Computed values

Within HSE (33% exact exchange), magnesium-doped GaN with a dopant concentration of 10^15 cm⁻³, annealed at 1000 °C after growth at 1000 °C, an anion share of 1 and a hydrogen partial pressure of 10^0 bar (remark: hydrogen from H2 or its compound with the anion, whichever gives it the lower chemical potential) is found to have a thermal ionisation energy of the acceptor of 0.461 eV.

Within VASP (PBEsol with hybrid band edges), lithium-doped Cu2O with a dopant concentration of 10^17.41 cm⁻³, annealed at 490 °C after growth at 1100 °C, an anion share of 1 and a hydrogen partial pressure of 10^0 bar (remark: hydrogen from H2 or its compound with the anion, whichever gives it the lower chemical potential) is found to have a thermal ionisation energy of the acceptor of 0.145 eV.